Calculated properties

LaYAl2 in Amm2
functional: LAK
formation energy: -0.47 eV atom⁻¹

TiZrSnC in #186
functional: SOGGA
formation energy: -0.85 eV atom⁻¹

Ga5P3AsSb in #160
functional: HSE06
formation energy: -0.40 eV atom⁻¹

Ga5Al3N6As2 in P3m1
functional: WC
remark: doubtful: it includes the strain energy of another functional's geometry
formation energy: -0.45 eV atom⁻¹

SrMo2Si2C in P4/mmm
functional: HSE06
formation energy: -0.28 eV atom⁻¹

Sc3AgIn2 in #123
functional: HSE06
formation energy: -0.45 eV atom⁻¹

chromium diboride in #194
functional: r2SCAN-L
formation energy: -0.35 eV atom⁻¹
expt.: CrB2 (C32, hexagonal, P6/mmm): formation enthalpy = -31 kcal/mol

CsAgSe in #129
functional: PET-MAD-S 1.6 (machine-learned potential)
formation energy: -0.79 eV atom⁻¹

Zr2PdIn in #123
functional: r²SCAN
formation energy: -0.52 eV atom⁻¹

ZnZr3 in #187
functional: GGA-PBEsol
formation energy: 0.01 eV atom⁻¹

Hg2Zn2Se3Te in P-4m2
functional: GGA-PBEsol
formation energy: -0.38 eV atom⁻¹

ZrAuCuAl in #216
functional: rSCAN
remark: doubtful: it includes the strain energy of another functional's geometry
formation energy: -0.46 eV atom⁻¹